Calculated properties

PBEsol run on Hf4 O4 Ti3 Zr1 (Cm, no. 8), (010) biaxial strain, ε∥ = +1.6%, ε⊥ = 0 finished: D(E) averaged from about 0.4 eV below to about 0.4 eV above EF = 0.397 states/eV per atom, E_strained − E_unstrained = 9.386 meV per atom, mean in-plane stress σ∥ (positive = tensile) = 6.720 GPa